| formula | symmetry | system | theory | remark | result |
|---|---|---|---|---|---|
| Al12V | Im-3, #204 | germanium replacing aluminum, 1 in every 24 substituted | LDA | doubtful: it includes the strain energy of another functional's geometry | substitution energy -0.02 eV |
| rock salt NpAs (0 0 1) | - | 14.3 Å thin film | optPBE-vdW | doubtful: the cell isn't fully relaxed | magnetic moment per atom 1.95 μ_B/atom |
| Ni2PtCo3Fe4 (0 1 0) | Amm2, #38 | 5.4 Å thin film | GGA-PBEsol | - | magnetic moment per atom 1.81 μ_B/atom |
| Sn2FeSrBa2O9 | P3m1, #156 | - | MACE-MPA-0 (machine-learned potential) | - | G_VRH 63.24 GPa; VRH Young's modulus 161.9 GPa; highest zone-center phonon frequency of the computed cell 670.2 cm^-1; ν_VRH 0.280; speed of sound (longitudinal, polycrystalline) 5.718 km/s; aggregate shear-wave velocity V_S 3.159 km/s |
| Au6PdBa2Si (10-10) | R-3m, #166 | 7.6 Å thin film | GGA-PBEsol | - | surface energy σ 0.81 J/m^2 |
| W3Ir | Pm-3n | - | PET-OMat-S (machine-learned potential) | - | incompressibility 289 GPa |
| Mo6W3V2Nb (0 1 0) | Cmmm, #65 | 9.4 Å thin film | GGA-PBEsol | - | calculated band-gap energy 0.00 eV |
| PdRb2Cl3I | Amm2, #38 | - | GGA-PBEsol | - | frequency of the lowest Γ-point optical mode (negative values denote imaginary frequencies) 42.90 cm^-1 |
| FeCoScGe2 | I-4m2, #119 | - | GGA-PBEsol | - | heat of formation -0.52 eV/atom |
| NiCo3Ru2 (11-20) | P3m1, #156 | 3.9 Å thin film | HSEsol | - | largest single-site spin moment (m_max) 2.217 Bohr magnetons |
| Ga4Pd2Cu2Y3 | Cm, #8 | - | r²SCAN | - | heat of formation -0.69 eV/atom |
| HgCd5O6 | C2/m, #12 | gold replacing cadmium (site 2 of 3), 1 in every 15 substituted | vdW-DF-C09 | - | average DOS within approximately ±0.4 eV of the Fermi level 0.084 states/eV per atom |